DFT results

compound; symmetry; system; method; remark; ΔH_f [eV/atom]
KLiSO₄; P6₃, #173; -; AM05; doubtful: it includes the strain energy of another functional's geometry; -1.9
CrGa₄; C2/m, #12; -; DFT (PBE); -; 0.1
AlGaO3; Cm; -; SevenNet-0 (machine-learned potential); -; -2.4
Pt₃IrAl₄; R3, #146; -; DFT (PBEsol); -; -1.0
CoNi₃Mn₄O₁₂; C2/m, #12; -; PBE+U; -; -1.4
ordered NbS₁.₅Se₀.₅; P3m1, #156; -; PBE+D3(BJ); -; -1.1
HfSnS3Se; -; sheet; rev-vdW-DF2; doubtful: it includes the strain energy of another functional's geometry; -0.9
CoIr2Si6; P-3m1; -; SevenNet-l3i5 (machine-learned potential); -; -0.5